Relaxed structures from a DFT study of these cases:
- an As vacancy with added F near the interface of Al2O3 on Ga-terminated GaAs(001)
- an As vacancy near the interface of Al2O3 on Ga-terminated GaAs(001)

They can include metastable forms and reference structures, such as a clean host or a free molecule. Learned potentials proposed many of the starting structures, and made any amorphous part.

A periodic cell (Al56As47FGa56H2O95), relaxed in r2SCAN:
257
Lattice="11.3358 0 0 0 11.3358 0 -0.0466 0.1965 31.2178" pbc="T T T"
Ga 8.166 2.748 0.246
Ga 8.658 8.7 0.16
Ga 2.579 8.817 0.23
O 1.703 4.057 0.285
Ga 5.799 5.486 0.312
Ga 0.131 11.244 0.308
Ga 5.279 0.467 0.497
Ga 2.863 2.891 1
As 9.825 4.28 1.354
As 1.275 7.136 1.45
As 7.074 7.245 1.464
As 4.121 10.036 1.685
As 9.907 10.041 1.729
As 1.347 1.302 1.908
As 6.991 1.447 1.857
As 4.385 4.426 1.942
Ga 11.23 2.946 2.95
Ga 8.475 5.716 2.881
Ga 2.707 5.826 3.003
Ga 11.316 8.511 3.02
Ga 5.624 8.581 2.967
Ga 8.466 0.026 3.171
Ga 5.726 2.943 3.3
Ga 2.805 11.313 3.271
As 1.353 4.316 4.398
As 9.877 7.089 4.397
As 4.188 7.198 4.42
As 9.87 1.535 4.469
As 7.165 4.402 4.531
As 1.35 9.883 4.549
As 7.022 9.925 4.485
As 4.242 1.465 4.563
Ga 11.297 5.711 5.845
Ga 5.617 5.769 5.836
Ga 8.472 8.499 5.84
Ga 11.286 0.064 5.854
Ga 2.775 2.903 5.856
Ga 8.502 2.916 5.93
Ga 2.817 8.536 5.932
Ga 5.656 11.368 5.936
As 4.224 4.31 7.237
As 9.886 9.945 7.242
As 1.391 1.457 7.264
As 7.078 1.472 7.31
As 9.926 4.307 7.316
As 1.39 7.1 7.292
As 7.049 7.13 7.283
As 4.229 9.955 7.332
Ga 0.008 2.872 8.686
Ga 5.624 2.894 8.677
Ga 2.814 5.678 8.677
Ga 8.47 5.711 8.687
Ga 5.654 8.531 8.718
Ga 11.313 8.55 8.675
Ga 2.793 11.374 8.703
Ga 8.513 11.366 8.675
As 9.976 1.413 10.077
As 4.194 1.484 10.083
As 1.399 4.287 10.102
As 7.076 4.279 10.096
As 4.233 7.07 10.089
As 9.914 7.112 10.086
As 1.388 9.939 10.128
As 7.104 9.955 10.079
Ga 8.56 2.842 11.428
Ga 5.666 11.396 11.414
Ga 2.753 2.854 11.528
Ga -0.005 5.706 11.518
Ga 5.642 5.669 11.52
Ga 2.795 8.45 11.494
Ga 8.524 8.535 11.484
Ga 0.024 11.381 11.582
As 4.216 9.963 12.746
As 7.101 1.487 12.787
As 9.958 4.23 12.899
As 4.183 4.251 12.897
As 7.108 7.116 12.872
As 1.39 1.48 13.049
As 1.373 7.077 13.005
As 9.938 9.91 12.952
Ga 5.683 8.636 14.131
Ga 5.582 2.788 14.235
Ga 8.527 5.652 14.223
Ga 8.387 11.307 14.196
Ga 2.976 11.405 14.294
Ga 2.796 5.595 14.386
Ga 0.073 8.62 14.45
Ga 11.256 2.883 14.516
F 7.198 9.782 14.789
As 5.04 0.722 15.332
As 6.948 4.388 15.517
As 4.234 7.204 15.586
As 9.92 6.999 15.747
As 9.662 1.362 15.84
As 1.636 10.007 15.771
As 1.487 4.191 16.016
Ga 0.132 0.142 16.995
Ga 7.929 2.794 16.968
Ga 5.693 5.908 16.971
Ga 0.258 5.951 17.282
Ga 2.879 8.325 17.269
Ga 4.634 1.39 17.534
Ga 8.541 7.503 17.619
O 6.722 7.367 17.83
Ga 2.496 2.609 17.904
O 1.15 7.599 17.858
O 6.501 2.02 18.026
H 4.97 5.064 18.059
O 1.115 1.247 18.234
O 11.026 10.371 18.405
O 8.51 3.684 18.458
O 4.191 8.464 18.614
O 4.389 11.25 18.748
O 11.121 5.095 18.862
O 9.755 7.837 18.938
Al 0.301 8.791 18.939
O 2.623 3.878 19.32
O 1.888 9.894 19.432
Al 5.893 7.831 19.507
Al 7.294 2.487 19.605
Al 0.905 11.396 19.61
Al 9.804 3.916 19.698
Al 3.609 9.687 19.815
Al 1.136 4.777 20.066
Al 5.125 0.539 20.171
Al 4.286 3.746 20.232
O 6.171 3.851 20.175
O 7.469 7.059 20.235
O 6.827 0.713 20.338
O 5.177 6.362 20.313
O 8.909 2.379 20.39
O 0.118 3.179 20.351
O 1.914 6.488 20.389
O 6.053 9.389 20.465
Al 9.039 7.684 20.597
O 0.015 8.582 20.716
O 4.317 2.044 20.773
Al 6.913 5.446 20.777
O 10.777 11.34 20.759
O 8.903 5.017 20.852
O 1.746 0.96 21.022
Al 3.572 6.625 21.076
O 8.759 9.374 21.09
O 3.713 8.428 21.182
Al 7.345 10.494 21.232
O 4.101 10.888 21.277
Al 9.644 1.205 21.366
O 3.523 4.744 21.44
Al 0.622 7.06 21.513
O 0.221 5.29 21.641
Al 10.393 9.84 21.614
Al 0.816 2.311 21.682
Al 3.278 1.112 21.886
O 9.871 7.157 22.137
O 8.528 0.253 22.242
Al 4.938 9.314 22.227
Al 9.883 5.289 22.392
O 10.707 1.881 22.635
O 6.701 5.318 22.55
O 2.124 2.832 22.799
O 6.428 10.359 22.854
O 3.55 6.574 23.018
Al 3.073 4.525 23.122
O 1.043 7.667 23.118
O 5.977 7.922 23.059
O 6.642 2.164 23.264
O 8.968 3.888 23.302
O 10.747 9.74 23.343
Al 5.374 6.239 23.429
O 3.95 0.895 23.514
Al 7.17 3.868 23.491
O 3.685 9.43 23.65
Al 7.615 0.379 23.763
O 4.678 4.372 23.79
Al 10.613 7.609 23.869
Al 2.646 7.931 23.853
Al 9.794 2.507 24.018
O 10.613 5.813 24.037
Al 7.08 8.912 24.091
O 1.475 0.73 24.268
Al 5.314 1.693 24.295
Al 0.359 10.716 24.489
Al 3.056 10.915 24.516
Al 1.523 2.61 24.615
O 2.029 4.471 24.593
O 8.213 10.219 24.572
O 8.763 7.836 24.705
O 8.729 1.422 24.847
O 11.139 3.103 24.967
O 1.724 9.745 25.088
O 6.389 0.53 25.212
O 6.874 4.261 25.175
O 5.33 6.319 25.178
Al 10.89 4.822 25.411
O 2.321 7.219 25.536
Al 9.45 9.42 25.507
O 4.74 2.663 25.624
Al 5.078 4.478 25.561
O 10.991 8.177 25.609
O 6.106 8.991 25.657
O 10.577 10.813 25.833
Al 2.249 5.491 26.05
O 3.96 11.414 25.99
Al 1.304 8.491 26.274
Al 7.769 1.183 26.42
O 2.027 2.327 26.379
O 9.421 5.158 26.353
Al 5.893 7.38 26.417
Al 5.632 10.56 26.386
Al 8.997 7.138 26.515
Al 3.699 1.753 26.643
Al 7.658 4.606 26.723
O 3.733 4.889 26.714
O 0.632 5.246 26.766
O 7.382 6.545 26.883
O 7.925 2.806 27.054
O 8.874 8.947 27.115
O 6.674 0.187 27.618
O 4.62 7.261 27.629
Al 10.531 11.11 27.56
O 9.068 0.705 27.813
Al 0.866 2.317 27.78
O 6.039 4.56 27.753
O 2.083 9.03 27.793
O 4.831 9.86 27.871
O 0.7 0.573 28.023
O 10.68 3.176 28
O 9.98 6.947 28.01
Al 10.424 5.199 28.097
O 4.346 1.7 28.26
Al 4.493 5.571 28.299
Al 9.023 2.663 28.431
Al 3.746 8.565 28.412
O 11.008 9.724 28.517
O 8.627 4.533 28.74
Al 9.66 8.57 28.772
Al 4.829 11.335 28.791
Al 1.418 10.372 28.924
O 1.859 2.847 29.137
O 3.058 5.384 29.214
Al 7.698 11.469 29.214
Al 6.947 4.863 29.262
O 3.016 11.3 29.314
Al 3.128 1.725 29.563
O 0.11 5.351 29.591
O 5.7 6.042 29.725
O 8.426 9.854 29.719
Al 1.714 4.573 29.831
O 8.295 1.857 29.879
O 3.549 8.476 30.092
O 6.021 11.458 30.092
H 10.776 0.954 30.396
O 9.788 7.737 30.474
O 1.172 10.129 30.705
O 6.891 4.205 30.894
O 3.947 1.967 31.079
Ga 10.856 6.271 31.131

A periodic cell (Al56As47FGa56H2O95, charge +1, net moment 1 μB), relaxed in r2SCAN:
257
Lattice="11.3358 0 0 0 11.3358 0 -0.0466 0.1965 31.2178" pbc="T T T"
Ga 8.657 8.691 0.161
Ga 2.574 8.809 0.235
Ga 8.164 2.737 0.253
O 1.726 4.081 0.276
Ga 5.79 5.488 0.32
Ga 0.124 11.241 0.302
Ga 5.275 0.461 0.497
Ga 2.863 2.893 0.994
As 9.817 4.278 1.363
As 1.263 7.136 1.457
As 7.062 7.249 1.468
As 4.108 10.038 1.69
As 9.896 10.044 1.728
As 1.334 1.312 1.897
As 6.978 1.446 1.863
As 4.375 4.429 1.949
Ga 8.461 5.721 2.882
Ga 11.221 2.949 2.955
Ga 2.694 5.828 3.007
Ga 11.301 8.516 3.021
Ga 5.611 8.586 2.972
Ga 8.454 0.026 3.173
Ga 5.713 2.948 3.303
Ga 2.786 11.323 3.266
As 1.335 4.324 4.406
As 9.857 7.099 4.4
As 4.169 7.207 4.427
As 9.854 1.542 4.473
As 7.147 4.413 4.534
As 1.329 9.898 4.549
As 7.003 9.934 4.492
As 4.216 1.48 4.564
Ga 11.276 5.723 5.844
Ga 5.598 5.779 5.838
Ga 8.45 8.507 5.845
Ga 5.63 0.048 5.93
Ga 11.265 0.074 5.857
Ga 2.753 2.916 5.865
Ga 8.483 2.929 5.928
Ga 2.793 8.551 5.93
As 4.2 4.329 7.249
As 9.86 9.958 7.249
As 1.361 1.472 7.277
As 7.047 1.493 7.306
As 9.9 4.324 7.321
As 1.361 7.12 7.294
As 7.022 7.143 7.294
As 4.199 9.98 7.331
Ga 2.764 0.058 8.71
Ga 5.601 2.912 8.681
Ga 11.309 2.889 8.692
Ga 2.788 5.706 8.676
Ga 8.446 5.725 8.692
Ga 5.621 8.559 8.708
Ga 11.282 8.563 8.68
Ga 8.473 11.383 8.662
As 9.915 1.434 10.078
As 4.169 1.504 10.095
As 1.37 4.312 10.099
As 7.044 4.303 10.112
As 4.193 7.122 10.092
As 9.876 7.134 10.102
As 1.352 9.959 10.137
As 7.068 9.979 10.08
Ga 8.517 2.863 11.448
Ga 5.627 11.405 11.42
Ga 2.735 2.893 11.518
Ga 5.617 5.733 11.502
Ga 11.306 5.726 11.514
Ga 2.748 8.481 11.518
Ga 8.476 8.563 11.488
Ga 11.294 11.395 11.561
As 7.059 1.477 12.821
As 4.209 9.968 12.79
As 9.932 4.247 12.899
As 4.142 4.346 12.87
As 7.059 7.172 12.901
As 1.329 1.51 12.996
As 1.336 7.091 13.024
As 9.892 9.921 12.97
Ga 5.593 2.933 14.154
Ga 8.496 5.685 14.185
Ga 5.59 8.598 14.242
Ga 8.357 11.306 14.231
Ga 2.817 11.368 14.22
Ga 2.827 5.701 14.428
Ga 11.241 2.895 14.499
Ga 0.027 8.623 14.458
F 7.065 9.912 14.863
As 4.753 0.993 15.27
As 6.938 4.439 15.508
As 9.667 1.382 15.846
As 9.921 6.938 15.759
As 4.083 7.334 15.783
As 1.569 10.016 15.782
As 1.507 4.179 15.978
Ga 8.03 2.896 16.931
Ga 0.141 0.181 17.01
Ga 5.559 5.863 16.958
Ga 0.31 5.892 17.305
Ga 4.831 1.426 17.559
Ga 8.439 7.345 17.56
Ga 2.675 8.627 17.666
Ga 2.52 2.638 17.84
O 6.678 7.164 17.924
O 0.98 7.635 17.884
O 6.631 2.057 17.984
H 4.941 4.848 17.965
O 1.198 1.222 18.234
O 8.637 3.732 18.446
O 11.141 10.322 18.418
O 4.319 8.455 18.631
O 4.641 11.367 18.773
O 11.232 5.091 18.915
Al 11.202 8.63 18.863
O 9.562 7.788 18.968
O 2.761 3.971 19.145
O 2.269 9.962 19.23
Al 7.432 2.499 19.567
Al 5.794 7.676 19.555
Al 1.067 11.28 19.581
Al 9.974 3.905 19.682
Al 3.972 9.783 19.821
Al 5.191 0.78 20.236
O 6.317 3.844 20.168
Al 4.354 4.064 20.204
Al 1.331 4.789 20.156
O 4.921 6.113 20.237
O 6.906 0.783 20.346
O 9.056 2.364 20.328
O 1.877 6.62 20.331
O 0.28 3.192 20.374
O 7.329 6.962 20.385
O 6.055 9.361 20.415
O 0.012 8.627 20.646
Al 8.896 7.656 20.668
O 10.855 11.315 20.736
O 4.334 2.246 20.797
O 9.008 4.984 20.861
Al 7.173 5.268 20.852
O 1.831 0.891 21.017
Al 3.467 6.707 21.1
O 8.742 9.365 21.075
O 3.832 8.466 21.174
Al 7.335 10.503 21.199
Al 9.705 1.167 21.341
O 4.244 11.006 21.274
O 3.119 4.724 21.38
Al 0.588 7.102 21.472
Al 10.386 9.844 21.601
Al 0.871 2.224 21.676
O 0.279 5.32 21.66
Al 3.332 1.209 21.903
O 9.88 7.154 22.117
O 8.578 0.23 22.221
Al 4.993 9.317 22.284
Al 9.973 5.27 22.42
O 10.747 1.848 22.622
O 6.753 5.26 22.571
O 2.157 2.739 22.829
O 6.472 10.35 22.839
O 3.558 6.605 22.98
O 6.031 7.901 23.049
Al 2.994 4.488 23.108
O 1.05 7.687 23.08
O 6.67 2.131 23.265
O 9.015 3.86 23.303
O 10.754 9.716 23.326
Al 5.381 6.222 23.387
O 3.975 0.875 23.521
Al 7.222 3.818 23.523
O 3.721 9.426 23.648
O 4.64 4.391 23.685
Al 7.656 0.342 23.755
Al 10.639 7.615 23.869
Al 2.641 7.946 23.864
Al 9.83 2.462 24.01
O 10.638 5.816 24.05
Al 7.136 8.86 24.113
O 1.485 0.689 24.3
Al 5.347 1.641 24.302
Al 0.373 10.669 24.49
Al 3.074 10.906 24.512
Al 1.53 2.563 24.64
O 2.01 4.438 24.595
O 8.248 10.189 24.568
O 8.769 7.808 24.704
O 8.754 1.393 24.837
O 11.15 3.076 24.971
O 5.322 6.299 25.135
O 1.753 9.685 25.05
O 6.421 0.495 25.213
O 6.844 4.228 25.175
Al 10.881 4.796 25.42
Al 5.041 4.465 25.477
O 2.314 7.186 25.524
Al 9.469 9.392 25.531
O 4.715 2.656 25.568
O 11.006 8.176 25.6
O 6.122 8.963 25.648
O 10.6 10.784 25.839
O 3.983 11.4 25.987
Al 2.241 5.462 26.057
O 9.402 5.133 26.344
Al 1.316 8.466 26.279
Al 7.792 1.151 26.424
O 2.036 2.307 26.394
Al 5.876 7.349 26.393
Al 5.649 10.53 26.393
Al 8.974 7.099 26.523
Al 3.716 1.744 26.637
Al 7.629 4.572 26.734
O 3.748 4.864 26.676
O 0.624 5.224 26.768
O 7.357 6.51 26.865
O 7.93 2.78 27.043
O 8.865 8.911 27.117
O 4.614 7.234 27.61
Al 10.544 11.094 27.568
O 6.686 11.497 27.618
O 9.079 0.685 27.809
Al 0.869 2.3 27.794
O 6.042 4.526 27.783
O 2.094 9.018 27.785
O 4.839 9.834 27.871
O 0.71 0.555 28.031
O 10.679 3.158 28.002
O 9.969 6.92 28.007
Al 10.412 5.174 28.108
O 4.358 1.684 28.252
Al 4.5 5.54 28.282
Al 9.02 2.645 28.432
Al 3.752 8.538 28.413
O 11.014 9.696 28.509
O 8.623 4.512 28.74
Al 9.66 8.548 28.776
Al 4.83 11.312 28.791
Al 1.428 10.355 28.928
O 1.863 2.834 29.145
O 3.03 5.383 29.146
Al 7.696 11.452 29.223
Al 6.945 4.851 29.282
O 3.025 11.288 29.312
Al 3.139 1.715 29.559
O 0.1 5.335 29.595
O 5.684 6.026 29.729
O 8.429 9.839 29.717
Al 1.712 4.571 29.818
O 8.288 1.843 29.879
O 3.538 8.464 30.092
O 6.018 11.442 30.094
H 10.767 0.942 30.384
O 9.783 7.72 30.475
O 1.171 10.126 30.706
O 6.897 4.21 30.915
O 3.95 1.964 31.077
Ga 10.853 6.257 31.138

A periodic cell (Al56As47FGa56H2O95, charge +2), relaxed in r2SCAN:
257
Lattice="11.3358 0 0 0 11.3358 0 -0.0466 0.1965 31.2178" pbc="T T T"
Ga 8.651 8.695 0.168
Ga 2.569 8.818 0.246
Ga 8.155 2.736 0.268
O 1.735 4.1 0.267
Ga 5.779 5.496 0.332
Ga 0.116 11.251 0.314
Ga 5.262 0.469 0.498
Ga 2.855 2.902 0.99
As 9.8 4.291 1.388
As 1.245 7.153 1.48
As 7.042 7.267 1.485
As 4.088 10.06 1.712
As 9.875 10.062 1.743
As 1.317 1.336 1.91
As 6.951 1.462 1.885
As 4.354 4.444 1.965
Ga 8.437 5.742 2.903
Ga 11.202 2.968 2.98
Ga 2.672 5.842 3.03
Ga 11.274 8.536 3.043
Ga 5.587 8.604 2.994
Ga 8.429 0.045 3.196
Ga 5.684 2.968 3.329
Ga 2.761 11.35 3.288
As 1.302 4.352 4.446
As 9.822 7.128 4.437
As 9.825 1.569 4.504
As 4.136 7.231 4.46
As 6.968 9.961 4.526
As 4.175 1.513 4.607
As 7.114 4.441 4.564
As 1.296 9.929 4.577
Ga 11.233 0.104 5.892
Ga 2.706 2.949 5.918
Ga 5.563 5.806 5.873
Ga 11.238 5.753 5.883
Ga 8.412 8.539 5.884
Ga 5.589 0.077 5.965
Ga 8.452 2.963 5.957
Ga 2.753 8.58 5.959
As 1.302 1.51 7.344
As 7.011 1.529 7.34
As 4.156 4.372 7.304
As 1.312 7.163 7.342
As 6.972 7.181 7.343
As 9.818 10.002 7.296
As 9.851 4.364 7.375
As 4.143 10.017 7.376
Ga 8.434 0.097 8.708
Ga 5.554 2.935 8.713
Ga 2.743 5.763 8.728
Ga 8.395 5.77 8.744
Ga 11.231 8.606 8.729
Ga 2.71 0.095 8.767
Ga 11.235 2.921 8.763
Ga 5.566 8.603 8.753
As 1.33 4.348 10.138
As 7.016 10.035 10.129
As 4.149 1.517 10.154
As 9.815 1.487 10.189
As 6.977 4.338 10.157
As 4.125 7.206 10.173
As 9.804 7.205 10.167
As 1.268 10.022 10.215
Ga 5.609 0.099 11.512
Ga 2.706 2.918 11.536
Ga 5.55 5.769 11.525
Ga 11.254 5.776 11.516
Ga 8.375 2.899 11.562
Ga 2.681 8.589 11.607
Ga 8.406 8.654 11.561
Ga 11.202 0.108 11.666
As 9.873 4.306 12.898
As 4.088 4.38 12.909
As 1.344 1.533 13.036
As 6.9 1.536 13.03
As 1.254 7.148 13.047
As 6.995 7.214 12.953
As 4.181 10.071 12.956
As 9.741 10.014 13.135
Ga 8.462 5.734 14.213
Ga 5.212 8.286 14.189
Ga 2.842 0.166 14.418
Ga 5.429 3.007 14.353
Ga 11.262 2.985 14.418
Ga 2.712 5.698 14.41
Ga 8.383 0.257 14.462
Ga 11.295 8.671 14.492
As 6.974 4.446 15.55
As 9.878 6.985 15.791
As 1.582 9.979 15.794
As 9.881 1.54 15.87
As 4.061 1.706 15.936
As 1.364 4.284 15.949
As 3.958 7.181 15.893
F 7.033 11.012 15.97
Ga 8.273 3.01 16.919
Ga 0.217 0.167 17.013
Ga 5.577 5.788 17.002
Ga 5.824 0.645 17.147
Ga 0.258 5.953 17.339
Ga 2.354 2.722 17.649
Ga 8.421 7.32 17.599
Ga 2.652 8.638 17.728
O 7.044 1.874 17.876
O 6.664 7.112 17.94
O 0.949 7.668 17.91
H 4.987 4.737 17.991
O 1.285 1.22 18.208
O 11.202 10.344 18.447
O 8.739 3.845 18.459
O 4.344 8.374 18.599
O 4.938 11.232 18.578
O -0.029 5.089 18.935
Al 11.165 8.647 18.882
O 2.842 3.897 19.004
O 9.545 7.795 18.993
O 2.394 9.994 19.203
Al 7.554 2.442 19.531
Al 5.819 7.601 19.565
Al 1.142 11.272 19.59
Al 10.071 3.901 19.697
Al 4.117 9.724 19.779
Al 5.247 0.79 20.044
O 6.413 3.782 20.086
Al 4.4 4.05 20.101
O 9.179 2.31 20.243
Al 1.413 4.759 20.167
O 4.921 6.029 20.198
O 6.955 0.779 20.293
O 1.907 6.613 20.311
O 0.378 3.173 20.363
O 7.356 6.885 20.391
O 6.123 9.31 20.357
O 4.374 2.225 20.64
O 0.048 8.619 20.647
Al 8.892 7.643 20.701
Al 7.266 5.176 20.84
O 10.918 11.288 20.761
O 9.081 4.919 20.891
O 1.885 0.872 21.009
Al 3.493 6.679 21.068
O 3.94 8.419 21.132
O 8.77 9.354 21.098
O 4.319 11.023 21.101
Al 7.357 10.498 21.182
Al 9.76 1.143 21.337
O 3.096 4.65 21.291
Al 0.61 7.076 21.461
Al 10.426 9.821 21.618
Al 0.929 2.2 21.688
O 0.332 5.295 21.671
Al 3.436 1.166 21.796
O 9.914 7.128 22.111
O 8.59 0.242 22.2
Al 5.059 9.24 22.294
Al 10.025 5.24 22.443
O 6.783 5.197 22.542
O 10.781 1.85 22.612
O 2.192 2.735 22.83
O 6.487 10.322 22.804
O 3.57 6.567 22.925
O 6.085 7.851 23.038
Al 2.993 4.464 23.058
O 1.074 7.668 23.065
O 6.689 2.099 23.259
O 9.041 3.837 23.325
O 10.783 9.7 23.338
O 4.022 0.816 23.428
Al 5.408 6.167 23.354
Al 7.249 3.778 23.532
O 4.649 4.377 23.624
O 3.745 9.389 23.594
Al 7.682 0.325 23.749
Al 10.675 7.597 23.876
Al 2.662 7.911 23.85
Al 9.863 2.437 24.017
O 10.668 5.8 24.061
Al 7.185 8.811 24.123
O 1.518 0.677 24.287
Al 5.355 1.588 24.279
O 8.278 10.161 24.54
Al 0.407 10.658 24.499
Al 3.1 10.885 24.458
Al 1.561 2.562 24.637
O 2.046 4.431 24.58
O 8.792 7.785 24.704
O 8.778 1.37 24.836
O 11.177 3.065 24.974
O 1.794 9.665 25.024
O 5.307 6.279 25.099
O 6.446 0.469 25.202
O 6.828 4.205 25.17
Al 5.02 4.438 25.427
Al 10.881 4.778 25.439
O 4.685 2.629 25.504
O 2.34 7.168 25.51
Al 9.5 9.379 25.528
O 11.038 8.174 25.594
O 6.132 8.94 25.629
O 10.626 10.774 25.843
O 4.01 11.388 25.93
Al 2.255 5.443 26.053
O 9.397 5.121 26.349
Al 1.349 8.456 26.267
Al 7.807 1.137 26.427
O 2.043 2.293 26.392
Al 5.859 7.324 26.369
Al 5.664 10.51 26.386
Al 8.963 7.084 26.53
Al 3.719 1.72 26.613
Al 7.613 4.556 26.735
O 3.768 4.838 26.662
O 0.637 5.212 26.767
O 7.342 6.492 26.84
O 7.936 2.769 27.04
O 8.874 8.901 27.107
O 4.612 7.222 27.599
Al 10.553 11.09 27.575
O 6.695 11.48 27.613
O 9.087 0.681 27.813
Al 0.872 2.298 27.792
O 6.051 4.51 27.805
O 2.098 9.013 27.781
O 4.832 9.827 27.856
O 0.715 0.552 28.039
O 10.679 3.154 28.004
O 9.953 6.91 28.014
Al 10.399 5.164 28.124
O 4.359 1.663 28.228
Al 4.506 5.525 28.275
Al 9.019 2.638 28.439
Al 3.753 8.524 28.415
O 11.014 9.692 28.52
O 8.623 4.502 28.755
Al 9.66 8.544 28.781
Al 4.824 11.296 28.791
Al 1.43 10.349 28.936
O 1.869 2.84 29.138
O 3.015 5.398 29.11
Al 7.692 11.447 29.228
Al 6.946 4.846 29.301
O 3.027 11.285 29.316
Al 3.143 1.716 29.546
O 0.091 5.337 29.605
O 5.674 6.02 29.737
O 8.425 9.834 29.718
Al 1.712 4.58 29.806
O 8.281 1.839 29.887
O 3.53 8.479 30.096
O 6.01 11.439 30.096
H 10.76 0.948 30.394
O 9.777 7.722 30.486
O 1.167 10.137 30.719
O 6.895 4.218 30.938
O 3.943 1.974 31.07
Ga 10.849 6.258 31.151
